## Mo3InSe3 [P63/m], Cr_Mo, 1 out of 12
GGA-PBE results
remark: doubtful
substitutional energy: 0.27 eV